r2SCAN molecular dynamics predicts that the recoil ejection of GeBr from the surface of Br/Ge(100) at a coverage of 6.3 nm⁻² (substrate initially bare with p(2×2) buckled dimers) (7.012 eV center-of-mass recoil of GeBr along the outward normal, with its Ge atom 2.18 Å below the highest atom and 3 Ge-Ge bonds to the substrate, cell area 1.28 nm², T = 0 K, one trajectory) has a magnetisation integrated within the GeBr group's atomic spheres at t = 17.18 fs of 0.00 μ_B, a magnetisation integrated within the GeBr group's atomic spheres at t = 39.28 fs of 0.00 μ_B, a magnetisation integrated within the GeBr group's atomic spheres at t = 60.11 fs of 0.00 μ_B, a magnetisation integrated within the GeBr group's atomic spheres at t = 88.26 fs of 0.00 μ_B, a magnetisation integrated within the GeBr group's atomic spheres at t = 118.31 fs of 0.00 μ_B and a magnetisation integrated within the GeBr group's atomic spheres at t = 154.31 fs of 0.00 μ_B.